First-principles data

Calculations on BaPt2Cd (R-3m) with rMS-RPBEl yield a formation energy from the elements of -0.5 eV per atom.

Calculations on AgCuHgSnS4 (I-4) ((100) in-plane biaxial strain of +1.5%, no out-of-plane cell relaxation) with r²SCAN+D3(BJ) yield a calculated bandgap energy of 0.0 eV.

Calculations on Ba2Te2SeS (P1) (+2.4% isotropic strain within the (001) plane) with PET-OMat-S (machine-learned potential) yield a wavenumber of the lowest-lying optical phonon at the Brillouin zone centre (negative if imaginary) of 24.24 1/cm.

Calculations on La2In2O2Se3S (Pmc21) with GGA-PBEsol yield a volume per atom of 21 Å3/atom.

With PBEsol+DMFT, we obtain for FeGa2Te4 (P-42m) ([001] axis strained uniaxially by -3.6%) (remark: not the ground state) a calculated bandgap energy of 0.0 eV.

With HSE, we obtain for SrPbN2 (I-42d) a formation energy from the elements of 0.2 eV per atom.

With r²SCAN, we obtain for InGa2BAs4 (R3m) (-2.4% biaxial strain in the (0001) plane) a strain perpendicular to the (0001) plane of 1.065 %.

With optB88-vdW, we obtain for HfSnS2Te2 (P3m1) a density of states within about 0.2 eV of the Fermi energy of 0.285 states/eV per atom.